Calculated properties

Calculations on missing O atom near the interface of amorphous HfO2 with amorphous In3GaZn2O8 (distance to interface 1 = 1.7 Å, in a-In3GaZn2O8, nearest neighbors 1 × Ga, 2 × In, 1 × Zn) with HSE06 (remark: one site in one model; a metastable level; the glass itself may hold the carrier; this method missed its lab check; includes rebonding) yield an optical (vertical) transition level ε_opt(+1→0) with respect to the valence band maximum of amorphous In3GaZn2O8 of 2.58 eV, a relaxation energy after the vertical transition from charge +1 to 0 of 1.15 eV, an optical (vertical) transition level ε_opt(0→+1) with respect to the valence band maximum of amorphous In3GaZn2O8 of 0.09 eV, a relaxation energy after the vertical transition from charge 0 to +1 of 1.34 eV and a total mass-weighted displacement, +1/0 of 8.0 amu^½ Å. Calculations on H_i near the a-Al2O3/a-In3GaZn2O8 interface (0.5 Å inside a-In3GaZn2O8 from interface 1, coordinated by 1 O (q = +1) or by 1 Ga and 1 Zn (q = -1)) with HSE06 (remark: one site in one model; a metastable level; this method missed its lab check; includes rebonding) yield an optical (vertical) transition level ε_opt(-1→0) with respect to the valence band maximum of amorphous In3GaZn2O8 of 0.44 eV, a relaxation energy after the vertical transition from charge -1 to 0 of 1.55 eV and a total mass-weighted displacement, 0/-1 of 6.4 amu^½ Å.